{"formula": "rhombohedral Zr3Si3N8", "sg": "R3", "case": "uniaxially strained by +0.5% along [0001]", "xc": "GGA-PBE", "length of lattice vector a [Å]": 9.285, "lattice constant c [Å]": 6.780, "crystal density [g cm⁻³]": 4.626, "mean nearest-neighbour (NN) spacing [Å]": 1.815, "minimum first-shell coordination distance d_min of Si [Å]": 1.714, "distance from silicon to the furthest atom in its first coordination sphere [Å]": 1.831}
{"formula": "V3C2F", "sg": "P-4m2", "case": "-2.4% biaxial strain in the (001) plane", "xc": "GGA-PBE", "length of lattice vector a [Å]": 2.711, "lattice constant c [Å]": 8.236, "crystal density [g cm⁻³]": 5.374, "mean nearest-neighbour (NN) spacing [Å]": 2.094, "minimum first-shell coordination distance d_min of V [Å]": 2.061, "distance from vanadium to the furthest atom in its first coordination sphere [Å]": 2.212}
{"formula": "monoclinic SnGeGaSb3Te8", "sg": "Pm", "case": "uniaxially strained by -2.4% along [010]", "xc": "PBE+D3(BJ)", "length of lattice vector a [Å]": 7.301, "lattice parameter b [Å]": 4.062, "lattice constant c [Å]": 13.74, "crystal density [g cm⁻³]": 6.809, "mean nearest-neighbour (NN) spacing [Å]": 2.910, "minimum first-shell coordination distance d_min of Sn [Å]": 2.999}
{"formula": "rhombohedral InGaO3", "sg": "R32", "case": "(0001) biaxial strain, ε = -2.4%", "xc": "GGA-PBE", "length of lattice vector a [Å]": 5.216, "lattice constant c [Å]": 14.43, "crystal density [g cm⁻³]": 6.812, "mean nearest-neighbour (NN) spacing [Å]": 2.037, "minimum first-shell coordination distance d_min of O [Å]": 1.982, "distance from oxygen to the furthest atom in its first coordination sphere [Å]": 2.091}
{"formula": "1T-SnSe2", "sg": "P-3m1", "case": "uniaxially strained by -2.25% along [0001]", "xc": "PBE+D3(BJ)", "length of lattice vector a [Å]": 3.855, "lattice constant c [Å]": 5.872, "crystal density [g cm⁻³]": 6.079, "mean nearest-neighbour (NN) spacing [Å]": 2.733, "minimum first-shell coordination distance d_min of Se [Å]": 2.733, "distance from selenium to the furthest atom in its first coordination sphere [Å]": 2.733, "expt.": "unstrained SnSe2 (CdI2 type (C6), P-3m1): a = 3.811 Å; unstrained SnSe2 (trigonal, P-3m1): density 6.01 g/cm³"}
{"formula": "wurtzite ZnO", "case": "uniaxially strained by -1.5% along [0001]", "xc": "GGA-PBEsol", "length of lattice vector a [Å]": 3.248, "lattice constant c [Å]": 5.139, "crystal density [g cm⁻³]": 5.755, "mean nearest-neighbour (NN) spacing [Å]": 1.967, "minimum first-shell coordination distance d_min of Zn [Å]": 1.967, "distance from zinc to the furthest atom in its first coordination sphere [Å]": 1.975, "expt.": "unstrained ZnO (P63mc): a = 3.25, c = 5.21 Å; unstrained ZnO (hexagonal (6mm), P63mc): density 5.68 g/cm³ (single crystal)"}
{"formula": "YInGa4Al2N8", "sg": "Pm", "case": "-1.2% uniaxial strain along [100]", "xc": "GGA-PBEsol", "length of lattice vector a [Å]": 5.632, "lattice parameter b [Å]": 3.278, "lattice constant c [Å]": 10.66, "crystal density [g cm⁻³]": 5.474, "mean nearest-neighbour (NN) spacing [Å]": 1.941, "minimum first-shell coordination distance d_min of Y [Å]": 2.118}
{"formula": "CaZrO3", "sg": "Cm", "xc": "r²SCAN", "length of lattice vector a [Å]": 14.09, "lattice parameter b [Å]": 3.354, "lattice constant c [Å]": 8.455, "crystal density [g cm⁻³]": 4.551, "mean nearest-neighbour (NN) spacing [Å]": 2.093, "conventional-cell β [deg]": 100.7, "expt.": "CaZrO3 (perovskite type, Pnma): density 4.621 g/cm³ (X-ray cell volume)"}
{"formula": "rhombohedral Hf4C3N", "sg": "R-3m", "case": "(11-20) biaxial strain, ε = -2.4%", "xc": "GGA-PBEsol", "length of lattice vector a [Å]": 3.195, "lattice constant c [Å]": 30.92, "crystal density [g cm⁻³]": 13.68, "mean nearest-neighbour (NN) spacing [Å]": 2.220, "minimum first-shell coordination distance d_min of C [Å]": 2.205, "distance from carbon to the furthest atom in its first coordination sphere [Å]": 2.313}
{"formula": "trigonal Ru3Ni2", "sg": "P-3m1", "xc": "GGA-PBE", "length of lattice vector a [Å]": 3.991, "lattice constant c [Å]": 5.007, "crystal density [g cm⁻³]": 10.11, "mean nearest-neighbour (NN) spacing [Å]": 2.409}
{"formula": "tetragonal HgClI", "sg": "P-4m2", "xc": "PBE+D3(BJ)", "length of lattice vector a [Å]": 4.343, "lattice constant c [Å]": 10.78, "crystal density [g cm⁻³]": 5.928, "mean nearest-neighbour (NN) spacing [Å]": 2.686}
{"formula": "monoclinic Nb8CN7", "sg": "C2/m", "case": "uniaxially strained by -0.5% along [100]", "xc": "r²SCAN", "length of lattice vector a [Å]": 10.29, "lattice parameter b [Å]": 5.983, "lattice constant c [Å]": 7.569, "crystal density [g cm⁻³]": 8.294, "mean nearest-neighbour (NN) spacing [Å]": 2.202, "minimum first-shell coordination distance d_min of Nb [Å]": 2.200}
{"formula": "monoclinic PtCrO2", "sg": "C2/m", "case": "uniaxially strained by +3% along [001]", "xc": "GGA-PBE", "length of lattice vector a [Å]": 4.934, "lattice parameter b [Å]": 2.930, "lattice constant c [Å]": 6.541, "crystal density [g cm⁻³]": 10.19, "mean nearest-neighbour (NN) spacing [Å]": 2.004, "minimum first-shell coordination distance d_min of Cr [Å]": 1.985}
{"formula": "monoclinic Hf5Zr2N7", "sg": "C2/m", "case": "(010) biaxial strain, ε = +2%", "xc": "GGA-PBE", "length of lattice vector a [Å]": 14.33, "lattice parameter b [Å]": 3.179, "lattice constant c [Å]": 8.056, "crystal density [g cm⁻³]": 11.44, "mean nearest-neighbour (NN) spacing [Å]": 2.275, "minimum first-shell coordination distance d_min of Hf [Å]": 2.254}
{"formula": "Ba3Gd2Al5Sn", "sg": "P-6m2", "xc": "PBE+U", "length of lattice vector a [Å]": 5.906, "lattice constant c [Å]": 10.73}
{"formula": "Pb2Cd2SnTe5", "sg": "R3m", "case": "+0.75% biaxial strain in the (0001) plane", "xc": "r²SCAN", "length of lattice vector a [Å]": 4.502, "lattice constant c [Å]": 54.30, "crystal density [g cm⁻³]": 7.296, "mean nearest-neighbour (NN) spacing [Å]": 3.149, "minimum first-shell coordination distance d_min of Pb [Å]": 3.238, "distance from lead to the furthest atom in its first coordination sphere [Å]": 3.250}